{"formula": "3C-SiC", "sg": "F-43m", "case": "Cd on Si's site, charge -2, no free-carrier scattering, 1e20 defects/cm³", "xc": "PBEsol (partly with r2SCAN force constants) + T-matrix and Boltzmann transport", "remark": "the same calculation in r2SCAN missed its lab check on dopants that give free carriers; the defect's scattering is probably a little low; may not be converged in the phonon mesh; from a small supercell, whose images affect the defect strongly", "reduction of the lattice thermal conductivity at 300 K [%]": 61, "added thermal resistivity at 300 K [m K/kW]": 3.2}